DFT results

1. Ba2Rh2Sb [C2/c]: r²SCAN+rVV10 states at the Fermi level 0.20 per eV per atom